nitrogen incorporated in place of oxygen in the amorphous InGaZnO4 network, at an O site originally bonded to Ga at 1.84 Å, Zn at 1.96 Å, In at 2.19 Å, Fermi level at the conduction band minimum, against ½N2 and ½O2 | HSE (remark: a learned potential made the glass; not checked against measurements, and a related check on crystals missed; one site in one model; includes a lasting rearrangement of the glass) | ΔEf (charge +1) 5.68 eV | ΔEf (charge -1) 4.03 eV
α-Al2O3 with a hydroxylated (1-102) facet carrying terminal OH at 4.1 nm⁻² and bridged OH at 4.1 nm⁻², Cl atom (in Cl3Hf; bonded to Hf) of the adsorbed product of the step O-H* + HfCl4 → O-HfCl3* + HCl, coverage 0.82 per nm² | PBEsol ΔSCF on r2SCAN+rVV10 geometries (remark: its lab check passed, but had no case like this; the product may have lower forms) | chlorine 2p3/2 ionisation energy referred to the adsorbate-free surface's vacuum level after calibration against a single measured line 203.77 eV